rev-vdW-DF2 gives Cl adatom on a freestanding InSe monolayer (remark: such values missed their lab check) an E(+/0) - E_VBM of 0.96 eV, an E_CBM - E(+/0) of 0.50 eV and a defect level ε(+1/0) with respect to the vacuum level of -5.20 eV.
HSE gives Ca on In's site in zinc-blende InP (F-43m) (remark: may be too deep; not checked against measurements) an E(0/-) - E_VBM of 0.12 eV and an E_CBM - E(0/-) of 1.29 eV.
HISS predicts that a nitrogen interstitial (N(i)) in ZnO (zinc monoxide) (N↑ − N↓ equivalent to 1 μB at q = +2 and 2 μB at q = +1, higher-lying local minimum at q = +2) (remark: one charge is never the lowest (negative U); this method missed its lab check) has an E(2+/+) - E_VBM of 0.36 eV and an E_CBM - E(2+/+) of 3.10 eV.
r2SCAN+rVV10 on r2SCAN geometries predicts that an additional copper atom in the amorphous La2Hf2O7 matrix (mean over the most stable site of each cell) (remark: not checked against measurements; a learned potential made the glass) has an E(2+/+) - E_VBM of 1.12 eV and an E(+/-) - E_VBM of 3.03 eV.
DD-RSH-CAM predicts that a zirconium dopant on a tantalum site (ZrTa) in ferroelectric lithium metatantalate (remark: less sure for a partly filled d or f shell; this method missed its lab check) has an E(3+/-) - E_VBM of 1.91 eV and an E_CBM - E(3+/-) of 4.71 eV.
rev-vdW-DF2 gives a vacancy of Se in free-standing monolayer SnSe (puckered) (remark: an unsure charge correction; such values missed their lab check) an E(0/2-) - E_VBM of 1.02 eV, an E_CBM - E(0/2-) of -0.01 eV and a defect level ε(0/-2) with respect to the vacuum level of -3.51 eV.
dielectric-dependent range-separated hybrid r2SCAN predicts that V_Mo with a neighbouring H adatom in free-standing 1L 2H-MoS2 (remark: such values missed their lab check) has an E(+/0) - E_VBM of 0.72 eV, an E_CBM - E(+/0) of 2.04 eV, a defect level ε(+1/0) with respect to the vacuum level of -5.94 eV, an E(0/-) - E_VBM of 1.60 eV, an E_CBM - E(0/-) of 1.16 eV and a defect level ε(0/-1) with respect to the vacuum level of -5.06 eV.
DD-PBE0 on r2SCAN geometries gives an additional copper atom in the amorphous GeSe matrix (mean over the most stable site of each cell) (remark: not checked against measurements; a learned potential made the glass) an E(+/-) - E_VBM of 0.66 eV.